First-principles data

We ran HISS on ZnHgSeTe (space group Cm) and found that its average electron effective mass is 0.08 m0.
When BaMg3O4 (space group Cmmm) is calculated with DFT-PBEsol, the average electron effective mass is 0.28 m0.
When CdSn2I3Br3 (space group Cm) is calculated with rVV10, the average electron effective mass is 0.39 m0.
When BaSr3Ag4Se6 (space group Cm) is calculated with DFT (r2SCAN), the average electron effective mass is 0.19 m0.
When Sc3Tl2InSe6 (space group C2/m) is calculated with hybrid DFT (HSE06), the average electron effective mass is 0.82 m0.
When In2S2Se (space group I41md) is calculated with DFT (LDA), the average electron effective mass is 0.22 m0.
When Ba2AlTaO6 (space group Fm-3m) is calculated with DFT (r2SCAN), the average electron effective mass is 0.93 m0.
We ran hybrid DFT (HSE06) on Mg3Zn4Te7 (space group R3m) and found that its average electron effective mass is 0.14 m0.
We ran DFT-PBEsol on ScIn2AlN4 (space group R-3m) and found that its average electron effective mass is 0.49 m0.
We ran DFT (LDA) on Sc2S2Te (space group Immm) and found that its average electron effective mass is 0.68 m0.
When Y3Sc2InN6 (space group C2/m) is calculated with TM (remark: doubtful), the average electron effective mass is 0.31 m0.
We ran DFT-PBEsol on Ca4N2HBr (space group R-3m) and found that its average electron effective mass is 0.76 m0.